Calculated properties

1. CsAu(NH3) (space group C2/c): r2SCAN meta-GGA electron density of states mass 1.5 m_e, effective density of conduction states at 300 K 4.7e+19 per cm³, distance to the next conduction band 0.25 eV, hole mass 0.67 m_e, hole density of states mass 1.6 m_e, effective density of valence states at 300 K 5e+19 per cm³
2. V$_{2}$Se$_{3}$S (space group P$\bar{6}$m2, No. 187): r2SCAN+rVV10 shear modulus 25.1 GPa, Young's modulus 63.4 GPa, Poisson ratio 0.26, density 5.17 g/cm³, hydrostatic bulk modulus 34.9 GPa, universal anisotropy index 4.7
3. Zr-Ta-Mo compound ZrTa$_{2}$Mo (space group Immm, No. 71): r2SCAN meta-GGA field gradient Vzz (Zr) 5.40 ×10²¹ V/m², field gradient's asymmetry (Zr) 0.84, quadrupole coupling size (Zr) 23.0 MHz, highest NQR line (Zr) 6.23 MHz, field gradient Vzz (Ta) 5.32 ×10²¹ V/m², field gradient's asymmetry (Ta) 0.55
4. PmSnSbO$_{6}$ (space group P$\bar{3}$1c, No. 163): r2SCAN meta-GGA distance to the next valence band 0.00 eV
5. C8H8Cd2N16 (space group P21/c): r2SCAN+rVV10 mean Bader basin volume (Cd) 15.7 Å³, mean Bader basin volume (C) 7.1 Å³, mean Bader basin volume (N) 14.0 Å³, mean Bader basin volume (H) 4.8 Å³
6. Y-Rh-In compound YRhIn (space group P$\bar{6}$2m, No. 189): r2SCAN meta-GGA field gradient Vzz (Y) -2.17 ×10²¹ V/m², field gradient's asymmetry (Y) 0.19, field gradient Vzz (In) -2.47 ×10²¹ V/m², field gradient's asymmetry (In) 0.46, quadrupole coupling size (In) 46.0 MHz, highest NQR line (In) 7.53 MHz
7. Zr-In-Al compound Zr$_{4}$In$_{3}$Al (space group P4/mmm, No. 123): r2SCAN meta-GGA states at the Fermi level 0.59 per eV per atom
8. P$_{4}$O$_{3}$S$_{6}$ (space group P2$_{1}$/m, No. 11): r2SCAN with spin–orbit coupling valence spin splitting 0.00 meV, valence spin splitting coefficient α 0.00 eV Å, conduction spin splitting 0.00 meV, conduction spin splitting coefficient α 0.00 eV Å
9. scandium nickel ruthenium boride (Sc$_{2}$NiRu$_{5}$B$_{2}$) (space group P4/mbm, No. 127): r2SCAN meta-GGA nearest neighbours (Ru–B) 2.18 Å, nearest neighbours (Ni–Ru) 2.54 Å, nearest neighbours (Sc–B) 2.60 Å
10. Nb2InC (space group R3m): r2SCAN meta-GGA absorption of a small sphere in water (400 to 700 nm) 12 μm²/μm³, absorption of a small sphere in water (700 to 1350 nm) 4.7 μm²/μm³
11. Rb$_{2}$Cr$_{2}$GeSe$_{6}$ (space group C2/m, No. 12): r2SCAN+rVV10 electron density of states mass 3.0 m_e, effective density of conduction states at 300 K 1.3e+20 per cm³, distance to the next conduction band of its spin 0.10 eV, hole mass 0.93 m_e, hole density of states mass 1.9 m_e, effective density of valence states at 300 K 6.6e+19 per cm³
12. barium promethium protactinium sulfide (Ba$_{2}$PmPaS$_{6}$) (space group P2$_{1}$/c, No. 14): r2SCAN+rVV10 electron density of states mass 20 m_e, effective density of conduction states at 300 K 2.3e+21 per cm³, distance to the next conduction band 0.00 eV, hole mass 4.0 m_e, hole density of states mass 9.9 m_e, effective density of valence states at 300 K 7.8e+20 per cm³